First-principles data

SnGe₃ (tin germanide) (space group R3m, No. 160), neutral Sn self-interstitial (Snᵢ), supercell size: 32 atoms | HISS | average DOS within approximately ±0.4 eV of the Fermi level 0.106 states/eV per atom
L21 NbRu₂Al, substitutional Ti on the Al site (TiAl), 1 out of 8 | r2SCAN meta-GGA | average DOS within approximately ±0.4 eV of the Fermi level 0.222 states/eV per atom